Calculated properties

Within r2SCAN meta-GGA, the P-4m2 phase of GaAlAs2 in which cadmium substitutes for 12.5% of the gallium atoms (1.4×10²¹ dopants per cm³) (ordered alloy, periodic array of neutral dopants, at the undoped r2SCAN lattice, no spin-orbit coupling) (remark: not checked against measurements) is found to have a ratio of doped to pristine band group velocity at the Fermi level, with supercell folding corrected for of 0.94, a spectral weight of the unfolded band at the Fermi surface of 71 %, a Cd contribution to the band at the Fermi level of 6.7 % and a Fermi-surface band character from the original atom on the dopant site, before substitution of 1.9 %. GaSb (space group F-43m) doped with 5.5×10²⁰ cm⁻³ Si occupying 3.12% of the Sb sublattice (periodic array of neutral dopants, at the undoped r2SCAN+rVV10 lattice, no spin-orbit coupling) was studied in r2SCAN meta-GGA (remark: not checked against measurements), where its ratio of doped to pristine band group velocity at the Fermi level, with supercell folding corrected for equals 0.99, its spectral weight of the unfolded band at the Fermi surface equals 99 %, its Si contribution to the band at the Fermi level equals 1.4 % and its Fermi-surface band character from the original atom on the dopant site, before substitution equals 2.4 %.